DFT results

Sc4Pd5Al (P4/mmm) by r²SCAN => field gradient Vzz (Al) -0.62 ×10²¹ V/m², field gradient's asymmetry (Al) 0.00, quadrupole coupling size (Al) 2.20 MHz, highest NQR line (Al) 0.661 MHz
La5Sc4Si4 (I4/m) by r²SCAN => nearest neighbours (Sc–Si) 2.83 Å, nearest neighbours (La–Si) 3.23 Å
tetragonal AuCuTi₄ (P4/mmm) by r²SCAN => plasma frequency 3.12 eV, rms Fermi velocity 3.64 ×10⁵ m/s, resistivity times mean free path 20.0 ×10⁻¹⁶ Ω m², lowest plasma frequency 2.34 eV, highest plasma frequency 3.44 eV, resistivity times mean free path along best axis 16.3 ×10⁻¹⁶ Ω m²
tetragonal ordered Mg₀.₈Zn₀.₂Au (P4/mmm) by r²SCAN => electrons per atom (filled shells, Au 5d) 9.8, band centre from the Fermi level (filled shells, Au 5d) -5.09 eV, electrons per atom (filled shells, Zn 3d) 10, band centre from the Fermi level (filled shells, Zn 3d) -7.90 eV
monoclinic ThAlRbSe₄ (P2₁/m) by r²SCAN+rVV10 => volume 29.6 Å³/atom
Hf3Ni5 (Cmcm) by r²SCAN => plasma frequency 2.38 eV, rms Fermi velocity 2.28 ×10⁵ m/s, resistivity times mean free path 21.1 ×10⁻¹⁶ Ω m², lowest plasma frequency 2.09 eV, highest plasma frequency 2.58 eV, resistivity times mean free path along best axis 18.8 ×10⁻¹⁶ Ω m²
orthorhombic ZnY₂BaO₅ (Pnma) by r²SCAN shifted to the HSE06 gap => refractive index at 589 nm (along a) 2.02, refractive index at 589 nm (along b) 2.01, refractive index at 589 nm (along c) 2.01
RbBeCmF6 (P21/m) by r²SCAN shifted to the HSE06 gap => refractive index at long wavelengths 1.47, electronic permittivity 2.18, refractive index at 589 nm 1.48, birefringence at long wavelengths 0.010, birefringence at 589 nm 0.010, Abbe number 110
hexagonal Zn₃Ag₃Mg (P6₃/m) by r²SCAN => reflectance (450 nm) 63 %, reflectance (550 nm) 65 %, reflectance (633 nm) 80 %, reflectance (650 nm) 82 %
orthorhombic C₁₄H₁₂CdO₇ (Ima2) by r²SCAN + spin-orbit coupling => r2SCAN gap with the coupling 3.52 eV
rhombohedral SnFe₃Ge (R-3m) by r²SCAN => states at the Fermi level per eV per atom of its element (Fe 3d) 0.71, states at the Fermi level per eV per atom of its element (Sn 5s) 0.050, states at the Fermi level per eV per atom of its element (Sn 5p) 0.26, states at the Fermi level per eV per atom of its element (Ge 4s) 0.036, states at the Fermi level per eV per atom of its element (Ge 4p) 0.44
rhombohedral Mg₂P₂Se₆ (R-3) by r²SCAN+rVV10 => electron mass (in the ab plane) 0.44 m_e
triclinic Y₂W₂O₁₃Te₂ (P-1) by r²SCAN => mean Bader basin volume (Y) 12.3 Å³, mean Bader basin volume (W) 9.2 Å³, mean Bader basin volume (Te) 16.9 Å³, mean Bader basin volume (O) 13.4 Å³
orthorhombic Zn₅PdSc₂ (Cmcm) by r²SCAN => electrons per atom (filled shells, Sc 3d) 2.1, band centre from the Fermi level (filled shells, Sc 3d) -1.90 eV, electrons per atom (filled shells, Pd 4d) 9.4, band centre from the Fermi level (filled shells, Pd 4d) -3.46 eV, electrons per atom (filled shells, Zn 3d) 10, band centre from the Fermi level (filled shells, Zn 3d) -7.54 eV
monoclinic Hg₅RbBr₁₁ (C2/m) by r²SCAN+rVV10 => hole mass (along b) 2.3 m_e, hole mass (at 2° from a) 4.2 m_e, hole mass (at 2° from the normal to the ab plane) 18 m_e
orthorhombic AlPd₆Fe (Cmmm) by r²SCAN => nearest neighbours (Pd–Al) 2.52 Å, nearest neighbours (Fe–Pd) 2.57 Å